BC5La (space group Amm2) by r2SCAN → magnetization M 0.00 μB/atom
As12BaRh4 (space group Im-3) by r2SCAN → D_calc 7.49 g/cm³, cohesive energy (E_coh) 4.00 eV/atom, total DOS at the Fermi energy 0.445 per eV per atom
FeCN2 (space group P63/mmc) by r2SCAN → magnetization M 0.00 μB/atom
Ba5F10Mn2Te2 (space group R-3m) by r²SCAN+U → ΔEf -3.40 eV/atom
stannite-type CZGeS by r2SCAN → magnetization M 0.00 μB/atom
Au2Ge2Sr (space group I4/mmm) by r2SCAN → ΔEf -0.51 eV/atom
Au2V2F15 (space group P-1) by r²SCAN+U → ΔEf -2.15 eV/atom
MnOs (space group Pm-3m) by r2SCAN → D_calc 15.13 g/cm³, cohesive energy (E_coh) 5.73 eV/atom, total DOS at the Fermi energy 0.44 per eV per atom
BiPdSr (space group F-43m) by r²SCAN+rVV10 → mean atomic volume 28.0 Å³/atom
PPtSr (space group P-6m2) by r²SCAN+rVV10 → mean atomic volume 21.7 Å³/atom
As2F7Mn2Y3 (space group Imm2) by r²SCAN+U → largest local moment 4.20 Bohr magnetons, μ0M 0.00 T, energy of the lowest non-ferromagnetic order relative to the ferromagnetic state -333 meV per magnetic atom
Cr3H2O6 (space group Cm) by r²SCAN+U → D_calc 4.45 g/cm³
thorium digermanide (space group I41/amd) by r2SCAN → ΔEf -0.55 eV/atom
Pb2S4ScTl (space group Cmmm) by r²SCAN+rVV10 → mean atomic volume 24.7 Å³/atom
Ca2Li2O10Ta3 (space group I4/mmm) by r2SCAN → D_calc 6.48 g/cm³, energy above the convex hull of competing phases 53 meV atom⁻¹, cohesive energy (E_coh) 6.54 eV/atom, total DOS at the Fermi energy 0.15 per eV per atom
RbAgMnI4 (space group I-4) by r²SCAN+U → magnetization M 0.00 μB/atom
Bi2O5Se (space group Cmc21) by r²SCAN+rVV10 → magnetization M 0.00 μB/atom
Bi2OSe2 (space group P4/nmm) by HSE06 → computed minimum vertical gap between the valence and conduction bands 1.13 eV
sodium acid sulfate (space group P1) by r2SCAN → magnetization M 0.00 μB/atom
RbSTl (space group C2/m) by PBEsol → magnetization M 0.00 μB/atom
Tl2Ca8O9 (space group R-3m) by r2SCAN → ΔEf -2.82 eV/atom
Ba6Dy3GaO12 (space group P2/c), compare: mixture by LDA (remark: 4f levels left out) → LDA-calculated energy gap 3.25 eV
O3PbTh (space group P21/m) by r2SCAN → D_calc 9.25 g/cm³, energy above the convex hull of competing phases 78 meV atom⁻¹, cohesive energy (E_coh) 6.39 eV/atom
Ca2O5Tl6 (space group C2/m) by r²SCAN+rVV10 → mean atomic volume 19.6 Å³/atom